Calculated properties

Formula	Space group	System	Theory	Remark	Result
CuCdCeO<sub>4</sub>	I4mm, #107	+1.5% uniaxial strain along [110], other dimensions held	SevenNet-0 (machine-learned potential)	-	total energy per atom referenced to zero strain 2.476 meV per atom; uniaxial tensile stress (negative in compression) 4.085 GPa
AlB5N6	P-62m	-4.5% uniaxial strain along [1-100]	GFN1-xTB (tight binding)	-	total energy per atom referenced to zero strain 37.90 meV per atom; uniaxial tensile stress (negative in compression) -26.59 GPa
ZnGaInO<sub>4</sub>	R3m, #160	+1% biaxial strain in the (0001) plane	GGA-PBE	-	total energy per atom referenced to zero strain 1.673 meV per atom; half-trace of the in-plane stress tensor (compression negative) 2.338 GPa
Mg<sub>3</sub>PAs	Cmme, #67	-2.4% uniaxial strain along [001]	GGA-PBEsol	-	total energy per atom referenced to zero strain 3.550 meV per atom; uniaxial tensile stress (negative in compression) -2.099 GPa
GeSi<sub>2</sub>O<sub>6</sub>	C222, #21	+2.25% biaxial strain in the (001) plane	MACE-MPA-0+D3(BJ) (machine-learned potential)	-	total energy per atom referenced to zero strain 5.481 meV per atom; half-trace of the in-plane stress tensor (compression negative) 2.667 GPa
VSrSb<sub>2</sub>	I4/mmm, #139	+0.5% biaxial strain in the (110) plane	MACE-MPA-0 (machine-learned potential)	-	total energy per atom referenced to zero strain 0.388 meV per atom; half-trace of the in-plane stress tensor (compression negative) 0.441 GPa
stishovite (SiO<sub>2</sub>)	-	-1.5% uniaxial strain along [100]	BKS (force field)	-	total energy per atom referenced to zero strain 2.803 meV per atom; uniaxial tensile stress (negative in compression) -7.865 GPa
SnZrSe<sub>4</sub>	-	ultrathin sheet, +1.2% uniaxial strain in its plane, at right angles to a shortest lattice vector	SevenNet-0 (machine-learned potential)	-	total energy per atom referenced to zero strain 0.551 meV per atom; in-plane uniaxial stress (+ tensile, − compressive) 0.347 N/m
ordered Ta<sub>1.5</sub>Nb<sub>0.5</sub>O<sub>5</sub>	Pm, #6	+1.5% shear strain between [100] and [010]	PET-MAD-S 1.6+D3(BJ) (machine-learned potential)	-	total energy per atom referenced to zero strain 0.552 meV per atom; shear stress component 0.853 GPa
Nb<sub>2</sub>RbO<sub>5</sub>	Cmmm, #65	-2.25% biaxial strain in the (001) plane	r²SCAN	doubtful	total energy per atom referenced to zero strain 19.98 meV per atom
TaGaSr<sub>2</sub>O<sub>6</sub>	I4/m, #87	-1% uniaxial strain along [001]	GGA-PBEsol	-	total energy per atom referenced to zero strain 0.873 meV per atom; uniaxial tensile stress (negative in compression) -2.205 GPa
ordered Mg<sub>0.5</sub>Zn<sub>0.5</sub>O	P-3m1, #164	+2.4% uniaxial strain along [11-20]	optB86b-vdW+U	-	total energy per atom referenced to zero strain 4.007 meV per atom; uniaxial tensile stress (negative in compression) 5.994 GPa
wurtzite AlSb	P6<sub>3</sub>mc, #186	+1.5% shear strain between [11-20] and [0001]	GGA-PBE	-	total energy per atom referenced to zero strain 0.488 meV per atom; shear stress component 0.343 GPa
Pt2GeSi	Pmn21	+1.5% biaxial strain in the (001) plane	PET-MAD-S 1.6 (machine-learned potential)	-	total energy per atom referenced to zero strain 4.470 meV per atom; half-trace of the in-plane stress tensor (compression negative) 2.899 GPa
PtHfSe<sub>4</sub>	P2/m, #10	+1.5% uniaxial strain along [001], other dimensions held	PBE+D3(BJ)	-	total energy per atom referenced to zero strain 1.138 meV per atom; uniaxial tensile stress (negative in compression) 1.250 GPa
WS2	P63/mmc	+3% uniaxial strain along [11-20]	GFN1-xTB (tight binding)	-	total energy per atom referenced to zero strain 8.525 meV per atom; uniaxial tensile stress (negative in compression) 5.142 GPa
TiMg<sub>2</sub>SiO<sub>6</sub>	R3, #146	+3% uniaxial strain along [0001]	GGA-PBE	-	total energy per atom referenced to zero strain 6.892 meV per atom; uniaxial tensile stress (negative in compression) 7.516 GPa
ordered Sn<sub>0.25</sub>Si<sub>0.75</sub>C	P3m1, #156	+3% biaxial strain in the (0001) plane	vdW-DF-cx	-	total energy per atom referenced to zero strain 30.64 meV per atom; half-trace of the in-plane stress tensor (compression negative) 12.79 GPa
Ge2Sb2Te5	Cm	+3% biaxial strain in the (001) plane, other dimensions held	CHGNet 0.3.0 (machine-learned potential)	-	total energy per atom referenced to zero strain 7.028 meV per atom; half-trace of the in-plane stress tensor (compression negative) 1.095 GPa
Fe2OF3	Cmcm	+0.5% biaxial strain in the (001) plane	PET-OMat-S (machine-learned potential)	not the ground state	total energy per atom referenced to zero strain 0.289 meV per atom; half-trace of the in-plane stress tensor (compression negative) 0.752 GPa
2H-GaCuO<sub>2</sub>	P6<sub>3</sub>/mmc, #194	+1% biaxial strain in the (11-20) plane, other dimensions held	PET-OMAD-S (machine-learned potential)	-	total energy per atom referenced to zero strain 3.046 meV per atom; half-trace of the in-plane stress tensor (compression negative) 4.361 GPa
Al<sub>2</sub>Ga<sub>2</sub>SiO<sub>8</sub>	C2/m, #12	+1.6% biaxial strain in the (001) plane, other dimensions held	GGA-PBE	-	total energy per atom referenced to zero strain 6.263 meV per atom; half-trace of the in-plane stress tensor (compression negative) 6.334 GPa
B3NP2	P3m1	+1.5% uniaxial strain along [11-20]	PET-OMAD-S (machine-learned potential)	-	total energy per atom referenced to zero strain 1.921 meV per atom; uniaxial tensile stress (negative in compression) 4.311 GPa
ordered CdSe<sub>0.25</sub>Te<sub>0.75</sub>	P3m1, #156	-2% biaxial strain in the (0001) plane	GGA-PBE	-	total energy per atom referenced to zero strain 6.477 meV per atom; half-trace of the in-plane stress tensor (compression negative) -1.402 GPa
CdHgS2	Cm	+1% uniaxial strain along [100]	Stillinger-Weber (force field)	-	total energy per atom referenced to zero strain 0.636 meV per atom; uniaxial tensile stress (negative in compression) 0.795 GPa
ordered Cd<sub>0.5</sub>Zn<sub>0.5</sub>Te	R3m, #160	-1.5% biaxial strain in the (0001) plane	GGA-PBEsol	-	total energy per atom referenced to zero strain 3.413 meV per atom; half-trace of the in-plane stress tensor (compression negative) -1.221 GPa
ordered Ta<sub>0.5</sub>Nb<sub>0.5</sub>P	Imm2, #44	+3% biaxial strain in the (001) plane, other dimensions held	PET-OMAD-S (machine-learned potential)	-	total energy per atom referenced to zero strain 38.29 meV per atom; half-trace of the in-plane stress tensor (compression negative) 12.44 GPa
CuAlTi2O6	R3	-0.75% biaxial strain in the (0001) plane	rigid-ion Morse (force field)	-	total energy per atom referenced to zero strain 1.542 meV per atom; half-trace of the in-plane stress tensor (compression negative) -3.513 GPa
ordered Ge<sub>0.75</sub>Si<sub>0.25</sub>O<sub>2</sub>	P2, #3	+1.5% shear strain between [001] and [010]	PET-OMat-S+D3(BJ) (machine-learned potential)	-	total energy per atom referenced to zero strain 0.870 meV per atom; shear stress component 2.059 GPa
SiC3	P-4m2	+1.5% biaxial strain in the (001) plane	GFN1-xTB (tight binding)	-	total energy per atom referenced to zero strain 6.026 meV per atom; half-trace of the in-plane stress tensor (compression negative) 7.652 GPa
SnSb	Pmna	-3% biaxial strain in the (001) plane	SevenNet-l3i5 (machine-learned potential)	-	total energy per atom referenced to zero strain 13.38 meV per atom; half-trace of the in-plane stress tensor (compression negative) -2.611 GPa
ordered Si<sub>0.5</sub>Ge<sub>0.5</sub>	R-3m, #166	+2% biaxial strain in the (0001) plane, other dimensions held	SevenNet-l3i5 (machine-learned potential)	-	total energy per atom referenced to zero strain 10.24 meV per atom; half-trace of the in-plane stress tensor (compression negative) 3.562 GPa